When Zn₂AgY₃ (P4/mmm, No. 123) is calculated with DFT-r2SCAN, the energy of formation is -0.39 eV per atom. We ran DFT-HSE06 on Sc₄PAsBiSb (P2/m, No. 10) and found that its energy of formation is -1.30 eV per atom. We ran DFT-PBEsol on Co₄Nb₂Ta₂Si₃Ge (I4̄2m, No. 121) and found that its energy of formation is -0.66 eV per atom. When CuRbCl₂ (P4/nmm, No. 129) is calculated with DFT-PBEsol, the energy of formation is -1.20 eV per atom. When PbHg4Te5 (Imm2) is calculated with r2SCAN+rVV10 (remark: doubtful: it includes the strain energy of another functional's geometry), the energy of formation is -0.14 eV per atom. When ZnCdTe₂ (Pmm2, No. 25) is calculated with DFT-PBEsol, the energy of formation is -0.38 eV per atom. We ran PET-MAD-S 1.6 (machine-learned potential) on LiNaSe (P4₂/mmc, No. 131) and found that its energy of formation is -1.29 eV per atom. We ran DFT-HSE06 on Sc₂Cu₂STe₃ (C2, No. 5) and found that its energy of formation is -1.04 eV per atom. We ran HSE06+D3(BJ) on Ca3CdF4Cl4 (Pm) and found that its energy of formation is -3.01 eV per atom. When Al₂Cu₂SeS₃ (C2, No. 5) is calculated with SevenNet-0 (machine-learned potential), the energy of formation is -0.78 eV per atom. We ran DFT-r2SCAN on InNaO₂ (I4̄2d, No. 122) and found that its energy of formation is -1.70 eV per atom. Experimentally, NaHSe (phase not stated) has a formation enthalpy of -27.8 kcal/mol (298 K). We ran DFT-PBEsol on NaHSe (P2₁/m, No. 11) and found that its energy of formation is -0.58 eV per atom. When Mo₄C (I4₁/amd, No. 141) is calculated with PET-OMat-S (machine-learned potential), the energy of formation is 0.23 eV per atom. We ran vdW-DF3-opt1 on VKCl₆ (F4̄3m, No. 216) and found that its energy of formation is -1.44 eV per atom. We ran SOGGA11 on NiCo₃Fe₂ (C2/m, No. 12) and found that its energy of formation is 0.00 eV per atom. When MgZnSi2Sb2P2 (C2) is calculated with DFT-PBEsol, the energy of formation is -0.11 eV per atom. We ran AM05 on AuScO₂ (R3̄m, No. 166) and found that its energy of formation is -2.25 eV per atom. We ran DFT-PBEsol on SnPb₂BaTe₄ (P4/mmm, No. 123) and found that its energy of formation is -0.66 eV per atom. When Zn₃SiAl (P6₃mc, No. 186) is calculated with DFT-PBEsol, the energy of formation is 0.12 eV per atom. When Ag₃LiCs₂F₆ (C2, No. 5) is calculated with DFT-r2SCAN, the energy of formation is -2.04 eV per atom. When TiAsH (F4̄3m, No. 216) is calculated with DFT-r2SCAN, the energy of formation is -0.07 eV per atom. When VW₂C₂Si (Amm2, No. 38) is calculated with MACE-MPA-0 (machine-learned potential), the energy of formation is -0.01 eV per atom. When Hf₃Sr₂O₈ (C2/m, No. 12) is calculated with vdW-DF-cx (remark: doubtful: it includes the strain energy of another functional's geometry), the energy of formation is -3.56 eV per atom. We ran SevenNet-0 (machine-learned potential) on Pt₂CuNi₃ (C2/m, No. 12) and found that its energy of formation is -0.03 eV per atom.